IrNiScTi (110) surface (space group F-43m, cubic), 6.6 Å thick film / DFT-HSE06 / work function Φ: 3.99 eV